Calculated properties

Q: What does r²SCAN+rVV10 give for Pb2GaCl7 (space group Cmc21)?
A: The ρ_calc is 4.33 g/cm3, the energy relative to competing phases is 15 meV atom⁻¹ and the atomization energy per atom is 3.26 eV/atom.